- an extra Zr atom in amorphous HfO2, charge +4, mean over cells: r2SCAN meta-GGA (remark: a learned potential made the glass; a saddle is unconfirmed) Bader atomic charge of Zr at the TS of the hop 2.60 e, total magnetization at the diffusion saddle point 0.0 Bohr magnetons, minimum Zr–neighbour separation at the saddle point of the migration path 1.94 angstrom, strain energy of the amorphous host at the migration saddle point 11.42 eV